Computed values

* tetragonal ZrMnPt2 (P4/mmm): WC volume 15.6 Å³ per atom
* monoclinic YAgSSe (P21), at 6 gigapascals: optB88-vdW hole mass (harmonic mean over directions) 0.495 m_e
* orthorhombic CdB2O4 (Cccm): r²SCAN density 4.973 g/cm³, mean distance to the nearest neighbour 1.609 Å, lattice constant a 4.049 Å, lattice constant b 8.075 Å, lattice constant c 8.090 Å, mean distance from the Cd site to its 8 nearest neighbours 2.438 Å
* hexagonal LiS (P63/mmc): MACE-MPA-0 (machine-learned potential) shear modulus (Hill average) 16.83 GPa, Young's modulus (Hill average) 43.27 GPa, elastic constant C11 58.58 GPa, elastic constant C12 29.85 GPa, elastic constant C13 7.10 GPa, elastic constant C33 98.54 GPa